Simulation summary

Q: What does r²SCAN give for triclinic CuWO4 (P-1)?
A: The shear modulus G is 57 GPa and the tensile modulus is 148 GPa.